DFT results

Formula & Case & Method & Remark & Shortest bond from adsorbate S to surface Si [Å] & Largest Δd(S-H) on adsorption [Å] \\
\hline
H2S adsorbed on bare Si(100), with buckled dimers (p(2×2)) & coverage 0.85 per nm², intact & r2SCAN+rVV10 & at best metastable, as a reacted form is lower in r2SCAN+rVV10 & 2.37 & 0.033 \\